{"formula": "reaction Ru(Me-amd)2(CO)2* → Ru(CH3NC(CH3)NCH2)(Me-amd)(CO)2* + H* on Ru(0001) precovered with 5.0 CH3 per nm²", "case": "1.59 nm² cell, Me-amd: N,N'-dimethylacetamidinate", "xc": "rev-vdW-DF2", "remark": "this method missed its lab check on clean surfaces' barriers", "activation barrier relative to the adsorbed reactant [eV]": 0.60}